First-principles data

α-alumina, F-N pair (F_O–N_O), charge +1, spin 1/2, about C1 symmetry, nucleus: Al with 5 O at 1.87 to 1.99 Å and 1 N at 1.93 Å, 1.93 Å from the atom with the most spin by PBEsol on HSE06 geometries (remark: the isotropic part lacks core polarization) -> isotropic ²⁷Al hyperfine coupling a -12.9 MHz, axial ²⁷Al hyperfine coupling b (A∥ = a + 2b) 1.93 MHz
zinc-blende aluminum arsenide, vacancy-vacancy pair (V_Al–V_As), charge 0, atom: Al with 3 As at 2.39 to 2.41 Å, 3.0 Å from the defect by HSE06 ΔSCF on r2SCAN geometries (remark: such values missed their lab check, which had only other elements; one k-point can split like atoms by about 0.3 eV) -> core-level Al 2p binding-energy shift (relative to the perfect crystal) 0.78 eV
beta-silicon nitride (P6_3/m), C-C pair (C_N–C_N), lowest formation energy configuration for each q by DD-r2SCAN (remark: the pair may not be bound; not checked against measurements) -> lowest principal value of the elastic dipole (positive if it expands the crystal) (charge -2, Fermi level at the valence band top) 1.7 eV, middle principal value of the elastic dipole (positive if it expands the crystal) (charge -2, Fermi level at the valence band top) 18.1 eV, highest principal value of the elastic dipole (positive if it expands the crystal) (charge -2, Fermi level at the valence band top) 19.1 eV
Ti-doped 4H-SiC (P6₃mc, 3.0×10²¹ cm⁻³, 6.25% of C sites substituted), dopants: neutral and periodic, site: quasi-cubic, neighbors: 4 Si, lattice: undoped r2SCAN, site symmetry: m, SOC: off by TASK on r2SCAN geometries (remark: not checked against measurements; the structure may be peculiar to so small a cell) -> calculated mean energy of the second-lowest impurity band in the gap (above the valence band edge) 1.79 eV, calculated bottom of the second-lowest impurity band in the gap (above the valence band edge) 1.66 eV, calculated top of the second-lowest impurity band in the gap (above the valence band edge) 2.06 eV, filling of the second-lowest impurity band in the gap 100 %, share on Ti of the second-lowest impurity band in the gap 46 %, share on Ti's neighbors of the second-lowest impurity band in the gap 25 %
borophosphosilicate glass with three B and two P to 14 Si (modelled as Si28B6P4O75), reaction P-O + CH3OH → P-OCH3 + H-O of one molecule with one P-O bond, at one 1.59 Å bond picked as typical, with the attacked P bonded to 4 O, and the leaving O to 1 P and 1 Si at an angle of 129° to the bond by r2SCAN+rVV10 (remark: this method missed its lab check on reaction energies; the glass is a bond-switching model) -> reaction energy (from the free gas and the empty glass, negative if favourable) -0.04 eV
added Mo atom in a-TiSi2O6, ε_F = E_g/2, referenced to the VBM by r²SCAN (remark: not checked against measurements; a learned potential made the glass; a higher charge may be more stable) -> most stable charge state 2 e
surface reaction NH3* → NH2* + H* over Ir(211) in the presence of 1.6 adsorbed acac groups per nm², 1.82 nm² cell, acac: acetylacetonate by optB88-vdW//rev-vdW-DF2 (remark: the same calculation in rev-vdW-DF2 missed its lab check on clean surfaces' barriers; the layer has a lower arrangement that the search missed; counts from the reactant's rearranged layer; the search may have missed a lower arrangement of the layer; any barrier to entering the layer is left out) -> energy of the transition state relative to the gas-phase reactant -0.25 eV
ZB AlN containing 8.33% strontium and 8.33% silicon (cation basis), fully relaxed, single Al40Sr4Si4N48 SQS by r²SCAN (remark: not checked against measurements) -> energy relative to the wurtzite phase 27.1 meV per formula unit
WC (P-6m2), In migration by the vacancy mechanism, on W's site, paired with a vacancy of W by PBEsol on r2SCAN geometries (remark: the same calculation in r2SCAN missed its lab check) -> activation energy of diffusion at a fixed vacancy concentration 3.37 eV
CuAu-ordered GaAlAs2 (P-4m2), Re on Al's site, an ordered alloy by DD-RSH-CAM -> distance from the Re atom to its nearest neighbour, As (charge +2) 2.40 Å, displacement of the Re atom from the lattice site (charge +2) 0.04 Å, distance from the Re atom to its nearest neighbour, As (charge +1) 2.39 Å, displacement of the Re atom from the lattice site (charge +1) 0.03 Å, distance from the Re atom to its nearest neighbour, As (charge 0) 2.39 Å, displacement of the Re atom from the lattice site (charge 0) 0.02 Å
grain-boundary diffusion of Ti along the (10-12)[1-210] symmetric tilt boundary of hcp Ru by r²SCAN (remark: this method missed its lab check) -> migration barrier of the pair of substitutional Ti and a vacancy on Ru sites (along [1-210]) 2.23 eV, migration barrier of the pair of substitutional Ti and a vacancy on Ru sites (along [10-1-1]) 2.71 eV, migration barrier of the Ti interstitial or interstitialcy (along [1-210]) 0.67 eV
diniobium nitride (P-31m), Zn in solid solution, chemical-potential range limited by precipitation of the pure elements or by vacancies forming spontaneously, without other compounds as competing phases by r²SCAN (remark: this method missed its lab check) -> equilibrium activation energy of diffusion by Nb vacancies, from its most stable site (Nb-rich) 5.86 eV, equilibrium activation energy of diffusion by Nb vacancies, from its most stable site (N-rich) 4.28 eV